monoclinic F7 Sn1 Y1 in P2₁ was studied in HSE06 hybrid DFT, where its theoretical lowest direct bandgap equals 7.50 eV, its theoretical E_g^SOC equals 7.50 eV and its theoretical minimum vertical band gap in the presence of SOC equals 7.50 eV.